Calculated properties

PET-MAD-S 1.6 (machine-learned potential) predicts that CsRbBr2I4 [R-3m] has a formation energy from the elements of -1.05 eV/atom.
PET-OMat-S (machine-learned potential) predicts that Ru3AgCu4 [P2/m] has a formation energy from the elements of 0.32 eV/atom.
PBEsol gives Rb2Sc2Bi2S [I4/mmm] a formation energy from the elements of -1.01 eV/atom.
r2SCAN predicts that PtBi2SnO6 [R3] has a formation energy from the elements of -1.00 eV/atom.